Q: What does r2SCAN ΔSCF on r2SCAN+rVV10 geometries give for an N atom (in C6H18N3Si; bonded to 2 C and Si) of reacted SiH(NMe2)3 (split into C6H18N3Si (on Ru) and H (on Ru)) on clean Ru(0001) (θ = 0.99 nm⁻²) (remark: not checked against measurements; other products may be lower)?
A: The initial-state part of the N 1s shift (relative to N bonded to 2 C and Si in gaseous SiH(NMe2)3, after adding the adsorbate-free surface's work function) is 1.57 eV.

Q: What does DFT (LDA) give for tetragonal (P42/nmc) HfO2:Al with Al at a cation-site fraction of 12.5% and compensating V_O at an O-site fraction of 3.12% (stress-free, Hf28Al4O62 SQS supercell, one configuration) (remark: the same calculation in r2SCAN+rVV10 missed its lab check; a more distorted form of the stress-free polar phase is lower; the tetragonal cell is distorted, and is tetragonal only on average)?
A: The energy referenced to the polar Pca21 structure is -51.5 meV per formula unit.

Q: What does rev-vdW-DF2 give for HCl decomposition (HCl* → Cl* + H*) over O-modified Mo(110) with 10.7 O adatoms per nm² (slab area 1.12 × 10⁻¹⁴ cm² per cell) (remark: this method missed its lab check on clean surfaces' barriers; the layer rearranges into a lower form than its reference; the layer has a lower arrangement that the search missed; the saddle is mainly another motion than the bond's breaking)?
A: The ETS − E(separately adsorbed products) is 2.01 eV.

Task: estimate the r2SCAN+SOC result for PbTaS2 (No. 194) (r²SCAN geometry).
Answer: ρλ along the a axis at constant λ 16.3 ×10⁻¹⁶ Ω m², resistivity–mean free path product for transport along c, constant-λ approximation 51.4 ×10⁻¹⁶ Ω m² and product of bulk resistivity and electron mean free path ρ0λ (constant λ, conductivity averaged over directions) 21.1 ×10⁻¹⁶ Ω m²

Task: estimate the RPBE//rev-vdW-DF2 result for the reaction Mo((CH3)3CN)2(N(CH3)2)(NH)* → Mo((CH3)3CN)2(HN(CH3)2)N* on Mo/N-terminated β-Mo2N(001) (remark: this method puts whole depositions too far uphill; the program warned about an electronic state).
Answer: reaction energy for separately adsorbed reactants and products 0.90 eV

Q: What does HSE06 on r2SCAN geometries give for a Ga atom (bonded to 4 O; 3.77 Å from the defect) at an O vacancy holding one H (charge -1; as H on metal; the missing O was bonded to 1 In, 1 Ga and 1 Zn; nearest metals Ga at 1.8 Å, Zn at 2.1 Å, In at 2.3 Å, Zn at 2.9 Å and Zn at 3.2 Å) in low-density a-InGaZnO4 (ρ = 5.24 g/cm³) (remark: such values missed their lab check; a learned potential made the glass; it may ionize in a larger cell; metals trap two of the electrons, and in HSE06 such forms are almost never as stable as charge +1)?
A: The NQCC C_Q for Ga-71 is 15.9 MHz.

Q: What does DFT (r2SCAN) give for a free-standing 0.71 nm thick (111) film of Ag (Fm-3m) (3 atomic layers, 300 K, current along [10-1]) (remark: not checked against measurements)?
A: The ballistic conductance per unit width for a Fermi level shift of -0.2 eV is 8.17 G₀/nm, the ballistic conductance per unit width for a Fermi level shift of -0.1 eV is 8.60 G₀/nm, the ballistic conductance per unit width for a Fermi level shift of +0.1 eV is 8.88 G₀/nm and the ballistic conductance per unit width for a Fermi level shift of +0.2 eV is 8.77 G₀/nm.

Q: What does rev-vdW-DF2 give for the reaction Al(C2H5)2(acac)* → Al(C2H5)2* + acac* on Al-terminated RuAl(100) (acac: acetylacetonate) (remark: this method puts whole depositions too far uphill)?
A: The reaction energy for separately adsorbed reactants and products is 1.58 eV.

Task: estimate the DFT (r2SCAN) result for the C-H pair (C_i–H_i) in Si (charge -1, C1 symmetry, local vibrational mode: the 4th highest of 6).
Answer: KE(defect C)/KE(mode) 0.71, greater of the fractional contributions to the mode kinetic energy from the 2 Si neighbours 1.88 Å away from the C of the defect 0.09, KE(defect H)/KE(mode) 0.09, squared amplitude of the normalized mass-weighted eigenvector on a Si atom 1.89 Å from the defect C 0.06, lower of the kinetic energy distribution (KED) fractions for the 2 silicon atoms 1.88 Å from the defect's carbon 0.05 and vibration angle of the defect's C atom from a ⟨111⟩ direction 16 degrees

Task: estimate the ωB97M-V//r2SCAN+rVV10 result for the reaction N-H* + MgCp2 → N-Mg(C5H5)* + CpH (first ligand exchange) on β-Si3N4 (0001) surface with NH2 and NH densities of 6.0 and 6.0 nm⁻², respectively (slab model with a 1.50 nm² lateral cell) (remark: not checked against measurements; includes a rearrangement after desorption).
Answer: energy required to desorb the gaseous product -0.20 eV

Task: estimate the transition-state theory on ωB97M-V//r2SCAN+rVV10 result for the reaction O-H* + HfCp(NMe2)3 → O-Hf(C5H5)(NMe2)2* + HNMe2 (HfCp(NMe2)3 = (cyclopentadienyl)tris(dimethylamido)hafnium) at a full inhibitor layer of aniline (bound by aniline + OH* → C6H6N* + H2O; 4.2 per nm²), less one molecule per cell, on amorphous HfO2 with 6.7 OH per nm² (1.19 nm² cell, gas at 10 Pa) (remark: not checked against measurements; a surface atom is drawn up, over an unknown barrier; an unconfirmed saddle; one patch of a glass that a learned potential made; with estimated vibrations).
Answer: lg(r_net / s⁻¹) per site, competing pathways excluded, T = 150 °C -14.7, lg(r_net / s⁻¹) per site, competing pathways excluded, T = 250 °C -12.8 and lg(r_net / s⁻¹) per site, competing pathways excluded, T = 350 °C -11.6

Q: What does DFT (PBEsol) give for AgSbTe2 (No. 166) (r²SCAN geometry) (remark: without dispersion, so weakly bound layers or chains may lie too far apart; the lattice has imaginary phonons at 295 K in one or more functionals)?
A: The ballistic-limit conductance per cross-sectional area, current crossing the (0001) plane is 0.247 ×10¹⁵ S/m², the ballistic-limit conductance per cross-sectional area, current crossing the (10-10) plane is 0.248 ×10¹⁵ S/m², the ballistic-limit conductance per cross-sectional area, current crossing the (11-20) plane is 0.246 ×10¹⁵ S/m² and the ballistic-limit conductance per cross-sectional area, current crossing the (10-11) plane is 0.242 ×10¹⁵ S/m².

Task: estimate the optB88-vdW//rev-vdW-DF2 result for WOF4 (No. 79) (remark: not checked against measurements; has imaginary modes).
Answer: harmonic-phonon ΔHf at 298 K relative to W(s), O2(g) at 1 bar and F2(g) at 1 bar -2.753 eV atom⁻¹

Q: What does hybrid DFT (HSE06) give for Al at an interstitial site in GaN (q = +3)?
A: The aluminum–nitrogen distance for the 3 closest nitrogen neighbors is 1.88 Å, the stretching force constant between aluminum and each of its 3 nearest nitrogen atoms is 9.0 eV/Å², the aluminum–gallium distance for the 3 closest gallium neighbors is 2.42 Å, the stretching force constant between aluminum and each of its 3 nearest gallium atoms is 8.6 eV/Å², the Al–N distance (4th to 6th nearest N atoms) is 2.50 Å and the radial spring constant between aluminum and the 4th to 6th closest nitrogen atoms is -2.6 eV/Å².

Task: estimate the ωB97M-V//ωB97X-D3(BJ) result for the gas-phase dissociative electron attachment e⁻ + Ga(allyl)3 → Ga(allyl)2⁻ + allyl (remark: not checked against measurements).
Answer: thermochemical threshold Eth(0 K) 0.84 eV

Q: What does DFT (r2SCAN) give for a Ga atom (bonded to 4 O; 3.77 Å from the defect) at an O vacancy holding one H (charge -1; as H on metal; the missing O was bonded to 3 Ga; nearest metals Ga at 1.1 Å, Ga at 1.6 Å, Ga at 2.5 Å, Ga at 3.1 Å and Ga at 3.4 Å) in amorphous Ga2O3 (remark: not checked against measurements; a learned potential made the glass; metals trap two of the electrons, and in HSE06 such forms are almost never as stable as charge +1; without the cell's charged background, about 0.2 eV higher per unit of positive charge; with the core hole its sign may differ)?
A: The initial-state chemical shift of the Ga 1s binding energy from its mean in the defect-free film is -0.14 eV and the Ga 1s binding energy shift without final-state effects, relative to the same atom in the absence of the defect is -0.09 eV.